First-principles data

Q: What does HSE06 give for Zn2SnGeP4 (space group I-4)?
A: The theoretical direct gap Eg^dir is 1.99 eV, the ρ_calc is 4.32 g/cm3 and the signed distance to the hull of all other phases (positive above) is 7 meV/atom.

Task: estimate the the study of a defect in HSE06 (with r2SCAN's lattice and size correction) result for a Si-on-Zn substitution (Si_Zn) in monoclinic Zn3Se2S (space group #9).
Answer: donor level below the CBM (HSE06) 0.73 eV and deepest defect transition level measured from the nearer of the VBM and CBM (HSE06) 0.73 eV

Task: estimate the r2SCAN+D4 result for LiAgCl4 (space group C2/c).
Answer: volume 22 Å³ per atom

Q: What does rev-vdW-DF2 give for CdAlSbTe (space group Pmn21)?
A: The volume is 32 Å³ per atom.